{"compound": "SnAsSe", "system": "sheet, on the lattice of GeAsSe", "method": "r2SCAN+rVV10", "ionisation energy [eV]": 5.44}